DFT results

trigonal Zn3Ti9C2N [P-3m1, no. 164]
functional: r²SCAN
mass density: 5.234 g/cm^3
mean nearest-neighbour distance: 2.232 Å
a-axis length: 5.836 Å
cell length c: 7.152 Å
mean nearest-neighbour (NN) distance of nitrogen for a coordination number of 6: 2.055 Å
mean nearest-neighbour (NN) distance of carbon for a coordination number of 6: 2.068 Å

La4Cu8Ge2Sb5P [I-42m]
functional: r²SCAN
mass density: 7.557 g/cm^3
mean nearest-neighbour distance: 2.667 Å
a-axis length: 6.290 Å
cell length c: 20.54 Å
mean nearest-neighbour (NN) distance of antimony for a coordination number of 4: 2.635 Å
mean nearest-neighbour (NN) distance of phosphorus for a coordination number of 4: 2.328 Å

rhombohedral Ga2LuLaO6 [R32, no. 155]
functional: HSE06
mass density: 8.085 g/cm^3
mean nearest-neighbour distance: 2.029 Å
a-axis length: 5.457 Å
cell length c: 13.12 Å
mean nearest-neighbour (NN) distance of lanthanum for a coordination number of 3: 2.349 Å
mean nearest-neighbour (NN) distance of lutetium for a coordination number of 3: 2.197 Å

HfRhZn2 [Cmm2]
functional: r²SCAN
mass density: 10.86 g/cm^3
mean nearest-neighbour distance: 2.658 Å
mean nearest-neighbour (NN) distance of hafnium for a coordination number of 14: 2.965 Å